According to PBEsol, Fe$_2$RuNi (P2/m, monoclinic) has an electronic DOS in a window of about ±0.2 eV centered on the Fermi energy of 1.342 states/eV per atom, an average Fermi velocity of 2.475 10⁵ m/s and a maximum spin magnetic moment on a single atom of 2.293 μB.
In the lab, Mn3Ga (I4/mmm) shows an ordered moment of 3.29 μB (D0_22, for Mn, 2b site, total magnitude, tilted 21 deg from c-axis, neutron diffraction). At the PBE level, D022 Mn3Ga (I4/mmm) shows an electronic DOS in a window of about ±0.2 eV centered on the Fermi energy of 0.723 states/eV per atom, an average Fermi velocity of 3.150 10⁵ m/s, a spin polarization near the Fermi level of -51.91 % and a maximum spin magnetic moment on a single atom of 3.169 μB.